Within SevenNet-l3i5 (machine-learned potential), Cd substituting for Cu (4-fold site) in Cu4O3 (I41/amd) (1 in 16) is found to have a substitution energy of -0.50 eV. Nb4NiAs(101) (P4/mcc, No. 124) (3.9 Å thick) was studied in MACE-MPA-0 (machine-learned potential), where its γ_surf equals 1.84 J/m2.